Computed values

[r²SCAN] Pd8Sb2S in C2/m: electrons per atom (filled shells, Pd 4d) = 9.3, band centre from the Fermi level (filled shells, Pd 4d) = -3.05 eV, electrons per atom (filled shells, Sb 5s) = 1.5, band centre from the Fermi level (filled shells, Sb 5s) = -10.54 eV, electrons per atom (filled shells, Sb 5p) = 3.2, band centre from the Fermi level (filled shells, Sb 5p) = -4.70 eV
[r²SCAN] KCaBO3 in P63/mmc: electron density of states mass = 0.58 m_e, effective density of conduction states at 300 K = 1.1e+19 per cm³, distance to the next conduction band = 1.90 eV, hole mass = 1.8 m_e, hole density of states mass = 2.5 m_e, effective density of valence states at 300 K = 9.9e+19 per cm³